Calculated properties

| formula | symmetry | case | method | result |
|---|---|---|---|---|
| tetragonal BeCdSn2P4 | I-4, #82 | - | PBEsol, with HSE06's band energies | share of electron resistivity from LA and TA phonon scattering (nearest 5%) 0.00 %; electron transport lifetime τtr 100 fs; mobility of electrons along the most favourable axis, calculated with full matrix elements 760 cm²/Vs; n-type Seebeck coefficient magnitude predicted by that model for 10¹⁸ carriers/cm³ 360 μV K⁻¹; conduction-band density-of-states mass from the HSE06 band structure 0.50 m_e; electron mobility perpendicular to the c axis in a tetragonal, trigonal or hexagonal crystal 760 cm²/Vs |
| TlAgI2 | I4/mcm | carriers: electrons | PBEsol, with HSE06's band energies | share of electron resistivity from LA and TA phonon scattering (nearest 5%) 5 %; conduction-band density-of-states mass from the HSE06 band structure 0.49 m_e; electron valley factor 1.0 |